DFT results

Within r2SCAN+rVV10, NaZn(OH)3·3H2O (P-1) is found to have a hole mass (at 21° from a) of 2.7 m_e and a hole mass (at 3° from [110]) of 6.0 m_e.
Within r2SCAN, N4 Na2 Pu1 Th1 (P2/m) is found to have a hole mass (along b) of 0.48 m_e and a hole mass (along a) of 8.3 m_e.
Within r2SCAN+U, F9 Mg1 Ni2 Tl3 (P-3m1) is found to have a hole mass (in the ab plane) of 1.9 m_e and a hole mass (along c) of 1.9 m_e.
Ni(BF4)F (C2/c) was studied in r2SCAN+U, where its hole mass (along c) equals 1.5 m_e.